Computed values

Crystal; Space group; System; Theory; Surface energy σ [J m⁻²]
monoclinic NbBa2TlO6; C2/m, #12; (11-2) facet; r²SCAN; 0.99
tetragonal Ga2CoMn; P4/mmm, #123; (110) facet; r²SCAN; 1.41
tetragonal In3CuMg4; P4/mmm, #123; (110) facet; r²SCAN; 0.71
Ag3Se4Cl; R3m; (11-20) surface; r²SCAN; 0.30
tetragonal Ga3ZnPr; I-4m2, #119; (112) facet; r²SCAN; 0.76
monoclinic TaSr2Na3O6; C2/m, #12; (10-1) facet; r²SCAN; 0.68
cubic Bi3In4As; P-43m, #215; (210) facet; r2SCAN+rVV10; 0.58
monoclinic Zr4HfO; C2/c, #15; (111) facet; r²SCAN; 1.94